First-principles data

r²SCAN+rVV10 predicts that Ag2Hg5GeS8 [Cm, No. 8] has a density ρ of 6.71 g cm⁻³ and a cohesion energy of 2.62 eV per atom.
rev-vdW-DF2 gives SiAs2Se4 [Pccm, No. 49] a density ρ of 4.39 g cm⁻³, a formation energy with respect to competing phases of 160 meV/atom and an electronic DOS g(EF) of 0.38 per eV per atom.
DFT-PBEsol predicts that LuHf3Be4Ge4 [P-6m2] has a density ρ of 9.69 g cm⁻³, a formation energy with respect to competing phases of 0 meV/atom and an electronic DOS g(EF) of 0.22 per eV per atom.
DFT-r2SCAN predicts that distrontium cerate (Sr2CeO4) [Pbca, No. 61] has a density ρ of 5.23 g cm⁻³, a formation energy with respect to competing phases of 57 meV/atom and a cohesion energy of 5.98 eV per atom.
DFT-r2SCAN gives TiTaN2 [P63/mmc, No. 194] a density ρ of 10.59 g cm⁻³, a cohesion energy of 7.14 eV per atom and an electronic DOS g(EF) of 0.46 per eV per atom.
DFT-r2SCAN gives TiW [Fd-3m] a density ρ of 11.93 g cm⁻³, a cohesion energy of 6.34 eV per atom and an electronic DOS g(EF) of 1.38 per eV per atom.
DFT-r2SCAN gives TaRu7 [P-6m2, No. 187] a density ρ of 13.16 g cm⁻³, a formation energy with respect to competing phases of 39 meV/atom, a cohesion energy of 6.60 eV per atom and an electronic DOS g(EF) of 1.02 per eV per atom.
r²SCAN+rVV10 gives TeSe2 [P-1, No. 2] a density ρ of 5.57 g cm⁻³ and a cohesion energy of 2.63 eV per atom.
DFT-r2SCAN gives Sc4Ge2O4Te [C2/c] a density ρ of 4.83 g cm⁻³, a formation energy with respect to competing phases of 58 meV/atom, a cohesion energy of 6.02 eV per atom and an electronic DOS g(EF) of 0.11 per eV per atom.
DFT-r2SCAN gives V4CP3 [P63/mmc] a density ρ of 5.30 g cm⁻³, a formation energy with respect to competing phases of 2 meV/atom, a cohesion energy of 5.41 eV per atom and an electronic DOS g(EF) of 0.40 per eV per atom.
DFT-r2SCAN gives LiTlTe2 [I-42d, No. 122] a density ρ of 5.61 g cm⁻³, a formation energy with respect to competing phases of 44 meV/atom and a cohesion energy of 2.60 eV per atom.
DFT-PBEsol gives Li2NiSi [F-43m, No. 216] a density ρ of 3.73 g cm⁻³, a formation energy with respect to competing phases of 36 meV/atom and an electronic DOS g(EF) of 0.40 per eV per atom.
r²SCAN+rVV10 predicts that CaNi2Si2 [I4/mmm, No. 139] has a density ρ of 4.73 g cm⁻³, a formation energy with respect to competing phases of -45 meV/atom, a cohesion energy of 4.99 eV per atom and an electronic DOS g(EF) of 0.54 per eV per atom.
DFT-r2SCAN predicts that ReCuAl2 [P4/mmm, No. 123] has a density ρ of 9.38 g cm⁻³, a formation energy with respect to competing phases of 94 meV/atom, a cohesion energy of 4.88 eV per atom and an electronic DOS g(EF) of 0.39 per eV per atom.
DFT-r2SCAN predicts that NaAgIn2Se4 [R-3m] has a density ρ of 6.03 g cm⁻³, a formation energy with respect to competing phases of 32 meV/atom and a cohesion energy of 3.10 eV per atom.
DFT-PBEsol predicts that Hf2CPo [P63/mmc, No. 194] has a density ρ of 13.37 g cm⁻³, a formation energy with respect to competing phases of 57 meV/atom and an electronic DOS g(EF) of 0.26 per eV per atom.
DFT-r2SCAN predicts that Sr3YO4 [Pm-3m, No. 221] has a density ρ of 5.37 g cm⁻³, a formation energy with respect to competing phases of 167 meV/atom, a cohesion energy of 5.52 eV per atom and an electronic DOS g(EF) of 0.21 per eV per atom.
DFT-PBEsol gives Li2In3Ge3 [P63cm, No. 185] a density ρ of 5.35 g cm⁻³, a formation energy with respect to competing phases of 78 meV/atom and an electronic DOS g(EF) of 0.26 per eV per atom.
DFT-r2SCAN gives Ta4WSi3 [I4/mcm] a density ρ of 13.31 g cm⁻³, a formation energy with respect to competing phases of 4 meV/atom, a cohesion energy of 7.30 eV per atom and an electronic DOS g(EF) of 0.50 per eV per atom.
r²SCAN+rVV10 gives InGaS2 [P63mc] a density ρ of 4.32 g cm⁻³, a formation energy with respect to competing phases of 43 meV/atom and a cohesion energy of 3.64 eV per atom.
DFT-r2SCAN gives Sc3TiNb4N [P4/mmm, No. 123] a density ρ of 5.93 g cm⁻³, a formation energy with respect to competing phases of 109 meV/atom, a cohesion energy of 5.63 eV per atom and an electronic DOS g(EF) of 1.11 per eV per atom.
DFT-r2SCAN predicts that PdPo7O16 [C2, No. 5] has a density ρ of 9.03 g cm⁻³, a formation energy with respect to competing phases of 25 meV/atom and a cohesion energy of 3.68 eV per atom.
DFT-r2SCAN gives Ga4Ge3SiO8N4 [P2, No. 3] a density ρ of 5.81 g cm⁻³, a formation energy with respect to competing phases of 127 meV/atom and a cohesion energy of 4.90 eV per atom.
r²SCAN+rVV10 gives Cs8Hf5O2H2F30 [P-1, No. 2] a density ρ of 5.32 g cm⁻³, a formation energy with respect to competing phases of 115 meV/atom and a cohesion energy of 4.99 eV per atom.